Simulation summary

compound & symmetry & system & expt. & theory & remark & result \\
\hline
WMoS4 & Pmma & sheet, 4 layers & - & PBE+D3(BJ) & - & electron affinity χ 4.3 eV \\
WNbS$_3$Te & P3m1, no. 156 & P incorporated on the S sublattice (site 1 of 3), on 1 of 12 sublattice sites & - & PBE+D3(BJ) & - & unit cell dimension a 3.257 Å; c-axis length 12.65 Å; average of the 3 shortest interatomic distances from the doping site 2.420 Å; ΔV$_{atom}$/V$_{atom}$ 1.119 % \\
fcc titanium & - & (111)-oriented surface, film 4.7 angstroms in thickness & Ti (P63/mmc): work function 4.14 eV (contact potential) & PBE & - & workfunction 4.3 eV \\
NaLiGeTeO6 & R3 & - & - & PBEsol+D3(BJ) & - & CBM effective mass 0.48 m0 \\
CuCo & R$\bar{3}$m, no. 166 & Al incorporated on the Co sublattice, dopant: Al, 25% & - & PBEsol & - & unit cell dimension a 2.487 Å; c-axis length 12.52 Å; average of the 12 shortest interatomic distances from the doping site 2.510 Å; ΔV$_{atom}$/V$_{atom}$ 2.804 % \\
potassium bismuth sulfide (KBiS$_2$) & - & (11$\bar{2}$0)-oriented slab, around 10 angstroms thick, outermost potassium swapped out for rubidium & - & LDA & - & ionization potential (IP) 4.4 eV \\
SnGeO$_4$ & P$\bar{4}$2$_1$m, no. 113 & (100)-oriented surface, film 9.3 angstroms in thickness & - & SevenNet-l3i5+D3(BJ) (machine-learned potential) & - & specific surface energy 1.2 J/m² \\
NaIO$_2$F$_2$ & Cmcm, no. 63 & Pb incorporated on the Na sublattice, on 1 of 4 sublattice sites & - & PBEsol & - & substitution energy E$_{sub}$ 2.9 eV \\
MgZnO2 & P-6m2 & (11-20) surface, 7.0 Å film & - & PBE & - & ionization potential (IP) 4.8 eV \\
ScInAl2N4 & I-4 & Cd substituting for Al (site 1 of 2), under -1% of biaxial strain in the (001) plane, 25% Cd & - & PBEsol & - & unit cell dimension a 4.640 Å; c-axis length 9.665 Å; average of the 4 shortest interatomic distances from the doping site 2.198 Å; ΔV$_{atom}$/V$_{atom}$ 5.065 % \\
Zr$_2$Hf$_4$Se$_7$S$_5$ & - & freestanding sheet & - & PBE & doubtful: it includes the strain energy of another functional's geometry & E$_{mix}$ (reference: Hf$_2$ZrS$_6$ and Hf$_2$ZrSe$_6$ sheets of the same type) -0.292 meV atom⁻¹ \\
WMoSi$_4$ & Cmmm, no. 65 & - & - & LDA & doubtful & density of states within about 0.2 eV of the Fermi energy 0.087 states/eV per atom \\
Pt$_3$Se$_4$Te$_2$ & C2/m, no. 12 & - & - & PBEsol & doubtful: it relaxed to a cell whose proportions differ from the given one's by over 8% & lowest zone-centre optic mode frequency (negative when imaginary) 61.79 cm^-1 \\
zinc-blende SiGe & - & - & - & PET-OMAD-S (machine-learned potential) & - & ΔE$_f$ 0.0 eV/atom \\
CrWSi$_4$ & C2/m, no. 12 & (100)-oriented surface, film 11.5 angstroms in thickness & - & PBE & doubtful & workfunction 4.4 eV \\
Ti$_2$ZrHfSi$_8$ & C222, no. 21 & neutral Si vacancy (next to 2 Hf, 9 Si and 3 Ti), 36-atom supercell, referenced to the pure elements & - & PBEsol & - & formation energy E$_f$ 2.6 eV \\
Sc$_2$InN$_3$ & Immm, no. 71 & (010)-oriented surface, film 4.5 angstroms in thickness & - & SevenNet-0 (machine-learned potential) & - & specific surface energy 0.9 J/m² \\
chalcopyrite cadmium silicon arsenide & I$\bar{4}$2d, no. 122 & (110)-oriented surface, film 8.5 angstroms in thickness & - & PBEsol & - & ionization potential (IP) 5.1 eV \\
ScInAl2O6 & R3 & neutral In-on-Al antisite (site 1 of 2), 40-atom cell & - & HSEsol & - & calculated width of the largest electronic gap close to E$_F$ 5.022 eV; calculated E$_{gap}$ (HOMO-LUMO) 5.022 eV \\
Ga$_3$NAs$_2$ & P3m1, no. 156 & (11$\bar{2}$0)-oriented surface, film 3.7 angstroms in thickness & - & PET-MAD-S 1.6 (machine-learned potential) & - & specific surface energy 0.2 J/m² \\
gold (Au) & - & (111)-oriented slab, around 12 angstroms thick, outermost gold swapped out for platinum & - & PBE & - & density of states within about 0.2 eV of the Fermi energy 0.502 states/eV per atom \\
body-centered cubic strontium & - & - & Sr (phase not stated): band gap 0 eV (metallic, no gap) & r2SCAN & - & calculated band gap 0.0 eV \\
InBNSb & P3m1 & (11-20) surface, 5.4 Å film & - & PBEsol & - & workfunction 4.6 eV \\
P2S3 & P-1 & sheet, 2 layers & - & PBE+D3(BJ) & - & cleavage energy E$_{cl}$ 0.3 J/m² \\